CoLuO$_3$ [P6$_3$cm]
functional: r2SCAN+U
shear elastic modulus: 70 GPa
Young's modulus E: 186 GPa

TaLaSr$_2$O$_6$ [Pc]
functional: r²SCAN
shear elastic modulus: 55 GPa
Young's modulus E: 145 GPa

Pd$_2$RhCo$_2$ [I4/mmm]
functional: r²SCAN
shear elastic modulus: 84 GPa
Young's modulus E: 221 GPa

Ni$_3$CoSi$_8$ [Pm$\bar{3}$m]
functional: r²SCAN
shear elastic modulus: 86 GPa
Young's modulus E: 221 GPa